Computed values

formula; symmetry; case; method; remark; result
HfPd6In; P4/mmm, no. 123; -; WC; -; N(E) within ~0.4 eV of EF 0.474 states/eV per atom
AuNi5Te8; I-4m2; neutral Te vacancy (next to 4 Ni), 28-atom cell; LAK; -; N(E) within ~0.4 eV of EF 0.539 states/eV per atom
alpha-iron disilicide; -; Re_Fe, sublattice concentration 1/8; GGA-PBEsol; -; N(E) within ~0.4 eV of EF 0.338 states/eV per atom
Ti5GaSi2; I4/mcm, no. 140; neutral Ga_Ti (11-fold site), 32-atom supercell; r²SCAN+D3(BJ)-ATM; -; N(E) within ~0.4 eV of EF 0.944 states/eV per atom
ZrTaSn2Se8; P2/m, no. 10; neutral Zr_i, 36-atom supercell; r²SCAN+D3(BJ); -; N(E) within ~0.4 eV of EF 0.309 states/eV per atom
HfW2C2; R-3m, no. 166; P_C, sublattice concentration 1/14; GGA-PBEsol; -; N(E) within ~0.4 eV of EF 0.435 states/eV per atom
Rh3Pt; P63/mmc, no. 194; -; r²SCAN+SOC; -; N(E) within ~0.4 eV of EF 1.706 states/eV per atom
Sc2MnRh5B2; P4/mbm; V substituting for Mn, 1 in 4; GGA-PBEsol; not the ground state; "N(E) within ~0.4 eV of EF 0.416 states/eV per atom; spin polarization around the Fermi energy 25.04 %; net spin magnetization integrated over the cell 12.43 μ_B; maximum atom-resolved spin moment 3.672 μ_B"
Mg6ZnAl; P3m1, no. 156; neutral Mg_Zn, 72-atom supercell; mTASK; -; N(E) within ~0.4 eV of EF 0.307 states/eV per atom
Sc2Fe3Ir; P63/mmc, no. 194; -; r²SCAN+rVV10; doubtful: the run may have ended in a false, metastable or unconverged electronic or spin state; "N(E) within ~0.4 eV of EF 0.832 states/eV per atom; maximum atom-resolved spin moment 2.623 μ_B"
Sc3Ru2Pt; P-3m1, no. 164; neutral V_Pt, 36-atom supercell; HSE06 hybrid DFT; -; N(E) within ~0.4 eV of EF 0.396 states/eV per atom
WPt5; R32, no. 155; neutral W_Pt (next to 9 Pt and 3 W), 24-atom supercell; HSE06 hybrid DFT; -; N(E) within ~0.4 eV of EF 0.626 states/eV per atom
CaMg5La2; C2/m; neutral La vacancy, 32-atom cell; GGA-PBEsol; -; N(E) within ~0.4 eV of EF 0.869 states/eV per atom
NbRuAu; Cmcm, no. 63; neutral V_Nb, 36-atom supercell; HSE06 hybrid DFT; -; N(E) within ~0.4 eV of EF 0.350 states/eV per atom
V6RhSi; Pm-3, no. 200; -; HISS; -; N(E) within ~0.4 eV of EF 0.656 states/eV per atom
Sc2FeS4; I41/amd, no. 141; Cd_Fe, sublattice concentration 1/4; GGA-PBEsol; -; "N(E) within ~0.4 eV of EF 0.394 states/eV per atom; spin polarization around the Fermi energy -95.01 %; net spin magnetization integrated over the cell 12.03 μ_B; maximum atom-resolved spin moment 3.187 μ_B"